Compound, Symmetry, Method, Result
hexagonal YIrSn, P-62m, r²SCAN, "n(Sn 5p) per atom summed over filled states 2.8; tin 5p band centre (filled states only, Fermi level at zero) -3.12 eV"
monoclinic Rb₂Zn₂SnTe₄, C2/m, r2SCAN+rVV10, n(Rb 4p) per atom summed over filled states 6.0; occupied Rb 4p band centre relative to the VBM -11.91 eV; n(Zn 3d) per atom summed over filled states 10; occupied Zn 3d band centre relative to the VBM -7.48 eV; n(Sn 5s) per atom summed over filled states 1.9; occupied Sn 5s band centre relative to the VBM -5.72 eV
orthorhombic Rb₂HfSeS₂, Cmcm, r2SCAN+rVV10, n(Rb 4p) per atom summed over filled states 6.0; occupied Rb 4p band centre relative to the VBM -10.51 eV; n(Hf 5d) per atom summed over filled states 2.7; n(Se 4p) per atom summed over filled states 4.9; occupied Se 4p band centre relative to the VBM -1.13 eV; n(S 3p) per atom summed over filled states 4.9
monoclinic Nb₂SiSe₄, P2₁/c, r2SCAN+rVV10, n(Nb 4d) per atom summed over filled states 4.2; occupied Nb 4d band centre relative to the VBM -3.18 eV; n(Si 3p) per atom summed over filled states 2.5; n(Se 4p) per atom summed over filled states 4.3; occupied Se 4p band centre relative to the VBM -3.81 eV
triclinic C₁₄H₆CrO₆S, P-1, r2SCAN+rVV10, n(Cr 3d) per atom summed over filled states 5.4; occupied Cr 3d band centre relative to the VBM -1.89 eV; n(H 1s) per atom summed over filled states 0.7; occupied H 1s band centre relative to the VBM -6.58 eV; n(C 2p) per atom summed over filled states 2.5; occupied C 2p band centre relative to the VBM -5.75 eV
rhombohedral La₇SnCl₁₂, R-3, r2SCAN+rVV10, "n(La 5d) per atom summed over filled states 1.7; lanthanum 5d band centre (filled states only, Fermi level at zero) -3.58 eV; n(La 4f) per atom summed over filled states 0.2; lanthanum 4f band centre (filled states only, Fermi level at zero) -3.22 eV; n(Sn 5s) per atom summed over filled states 1.3; tin 5s band centre (filled states only, Fermi level at zero) -7.48 eV"
orthorhombic CsBa₂PuO₅, Immm, r2SCAN+U, n(Cs 5p) per atom summed over filled states 5.9; occupied Cs 5p band centre relative to the VBM -7.83 eV; n(Ba 5p) per atom summed over filled states 5.9; occupied Ba 5p band centre relative to the VBM -11.15 eV; n(Pu 6d) per atom summed over filled states 1.7; occupied Pu 6d band centre relative to the VBM -2.81 eV
orthorhombic BaIn₂Ge₂, Pnma, r²SCAN, "n(Ba 5p) per atom summed over filled states 6.0; barium 5p band centre (filled states only, Fermi level at zero) -14.66 eV; n(In 5s) per atom summed over filled states 1.1; indium 5s band centre (filled states only, Fermi level at zero) -6.34 eV; n(In 5p) per atom summed over filled states 2.0; indium 5p band centre (filled states only, Fermi level at zero) -4.05 eV"
tetragonal CeIrPtSi₂, P4/nmm, r²SCAN, "n(Ce 5d) per atom summed over filled states 2.4; cerium 5d band centre (filled states only, Fermi level at zero) -3.08 eV; n(Ce 4f) per atom summed over filled states 1.1; cerium 4f band centre (filled states only, Fermi level at zero) -0.57 eV; n(Ir 5d) per atom summed over filled states 8.0; iridium 5d band centre (filled states only, Fermi level at zero) -3.58 eV"
Ba6Rh2PBr3, C2/m, r2SCAN+rVV10, n(Br 4p) per atom summed over filled states 5.8; occupied Br 4p band centre relative to the VBM -4.37 eV
orthorhombic Sr₂Pd₃Sn₄, Fmmm, r²SCAN, "n(Pd 4d) per atom summed over filled states 9.4; palladium 4d band centre (filled states only, Fermi level at zero) -3.14 eV; n(Sn 5s) per atom summed over filled states 1.6; tin 5s band centre (filled states only, Fermi level at zero) -7.17 eV; n(Sn 5p) per atom summed over filled states 2.8; tin 5p band centre (filled states only, Fermi level at zero) -2.65 eV"
tetragonal ordered In₀.₅Ga₀.₅N, I-42d, r²SCAN, n(Ga 4p) per atom summed over filled states 1.0; occupied Ga 4p band centre relative to the VBM -3.48 eV; n(N 2p) per atom summed over filled states 4.2; occupied N 2p band centre relative to the VBM -2.53 eV
tetragonal Tl₂SeBr₄Cl₂, I4/mmm, r2SCAN+rVV10, n(Tl 6s) per atom summed over filled states 2.0; occupied Tl 6s band centre relative to the VBM -3.25 eV; n(Tl 6p) per atom summed over filled states 0.7; n(Se 4p) per atom summed over filled states 3.1; n(Br 4p) per atom summed over filled states 5.2; occupied Br 4p band centre relative to the VBM -1.49 eV
rhombohedral KUNb₆Cl₁₈, R3, r2SCAN+U, n(K 3p) per atom summed over filled states 6.0; occupied K 3p band centre relative to the VBM -14.70 eV; n(U 6d) per atom summed over filled states 1.6; n(U 5f) per atom summed over filled states 3.2; occupied U 5f band centre relative to the VBM -0.07 eV; n(Nb 4d) per atom summed over filled states 3.7
orthorhombic La₆MgGa₂, Immm, r²SCAN, "n(La 5d) per atom summed over filled states 2.2; lanthanum 5d band centre (filled states only, Fermi level at zero) -0.99 eV; n(La 4f) per atom summed over filled states 0.1; lanthanum 4f band centre (filled states only, Fermi level at zero) -0.64 eV; n(Ga 4s) per atom summed over filled states 1.2; gallium 4s band centre (filled states only, Fermi level at zero) -5.76 eV"
hexagonal HfMnGa, P6₃/mmc, r²SCAN, "n(Ga 4p) per atom summed over filled states 2.7; gallium 4p band centre (filled states only, Fermi level at zero) -2.84 eV"
orthorhombic Y₆Mn₂Ga, Immm, r²SCAN, "n(Ga 4p) per atom summed over filled states 2.6; gallium 4p band centre (filled states only, Fermi level at zero) -1.62 eV"
trigonal KCdAsCl₆, P312, r2SCAN+rVV10, n(As 4p) per atom summed over filled states 2.2; n(Cl 3p) per atom summed over filled states 5.5; occupied Cl 3p band centre relative to the VBM -1.92 eV
orthorhombic Cu₂NiO₃, Pmmn, r2SCAN+U, n(Cu 3d) per atom summed over filled states 9.3; occupied Cu 3d band centre relative to the VBM -2.26 eV; n(Ni 3d) per atom summed over filled states 8.2; occupied Ni 3d band centre relative to the VBM -3.22 eV; n(O 2p) per atom summed over filled states 5.2; occupied O 2p band centre relative to the VBM -3.95 eV
SrMgAlSn2, I-4m2, r²SCAN, "n(Al 3p) per atom summed over filled states 2.4; aluminum 3p band centre (filled states only, Fermi level at zero) -3.60 eV; n(Sn 5s) per atom summed over filled states 1.6; tin 5s band centre (filled states only, Fermi level at zero) -7.41 eV; n(Sn 5p) per atom summed over filled states 3.5; tin 5p band centre (filled states only, Fermi level at zero) -2.60 eV"
triclinic C₁₄H₁₈N₂S₆, P-1, r2SCAN+rVV10, n(S 3p) per atom summed over filled states 4.0; occupied S 3p band centre relative to the VBM -2.52 eV
cubic RuRhCuGe, F-43m, r²SCAN, "n(Ru 4d) per atom summed over filled states 7.6; ruthenium 4d band centre (filled states only, Fermi level at zero) -2.32 eV; n(Rh 4d) per atom summed over filled states 8.4; rhodium 4d band centre (filled states only, Fermi level at zero) -2.73 eV; n(Cu 3d) per atom summed over filled states 9.7; copper 3d band centre (filled states only, Fermi level at zero) -2.81 eV"
Zr2Pd9Ge, P4/mmm, r²SCAN, "n(Zr 4d) per atom summed over filled states 2.8; zirconium 4d band centre (filled states only, Fermi level at zero) -3.52 eV; n(Pd 4d) per atom summed over filled states 9.3; palladium 4d band centre (filled states only, Fermi level at zero) -3.43 eV; n(Ge 4s) per atom summed over filled states 1.5; germanium 4s band centre (filled states only, Fermi level at zero) -8.88 eV"
monoclinic Na₅NpO₄, C2/m, r2SCAN+U, n(Np 6d) per atom summed over filled states 1.6; occupied Np 6d band centre relative to the VBM -3.95 eV; n(Np 5f) per atom summed over filled states 3.8; occupied Np 5f band centre relative to the VBM -1.18 eV; n(O 2p) per atom summed over filled states 5.0; occupied O 2p band centre relative to the VBM -3.13 eV